triclinic H3O6P2Rb [P-1] was studied in HSE06, where its calculated maximum bandgap in the neighbourhood of the Fermi energy equals 7.432 eV and its calculated highest occupied to lowest unoccupied eigenvalue gap equals 7.432 eV.